First-principles data

At the DFT-r2SCAN level, PtZr6Sb2 [P-62m] shows a formation energy of -0.8 eV/atom.